Calculated properties

## CdPb3S2Se2 (R-3m, rhombohedral)
B3LYP results
calculated direct gap E_g,dir: 1.535 eV

## Ga5Al2N7 (Imm2), Imm2 order with 43% unlike pairs
HSE06 results
calculated direct gap E_g,dir: 3.522 eV

## ClCs2F5InNa (I4mm, tetragonal)
optB88-vdW results
calculated direct gap E_g,dir: 4.219 eV

## CdO2S2Sr2Zn (P3m1, trigonal), in the unit cell of Ba2CdZnO2S2
LDA results
calculated direct gap E_g,dir: 1.818 eV

## Au2CaGeS2Se2 (C2, monoclinic), (100) in-plane biaxial strain of +1.2%
r2SCAN results
calculated direct gap E_g,dir: 1.523 eV

## calcium zirconium trioxide (CaZrO3) (I4/mcm, tetragonal)
PBEsol results
calculated direct gap E_g,dir: 3.731 eV

## S2Sc2Te (Immm, orthorhombic), +3% biaxial strain in (001), no Poisson relaxation
HSE06 results
calculated direct gap E_g,dir: 2.215 eV
m_h* (harmonic average over directions): 0.315 m0
E_strain: 20.27 meV atom⁻¹
average in-plane stress (σ_xx + σ_yy)/2 (tensile > 0): 4.142 GPa

## BeHg3S4 (P-43m, cubic)
GW (G0W0@r2SCAN) results
calculated direct gap E_g,dir: 1.438 eV